Calculations on PdPtFeTa (#119) ((001)-plane biaxial strain: +1%) with DFT (r2SCAN) (remark: without LO-TO splitting) yield a highest-frequency Γ mode without LO–TO splitting of 186 1/cm.
Calculations on wurtzite MgSe (P63mc) (-1.5% biaxial strain in the (10-10) plane) with DFT (r2SCAN) (remark: without LO-TO splitting) yield a highest-frequency Γ mode without LO–TO splitting of 299 1/cm.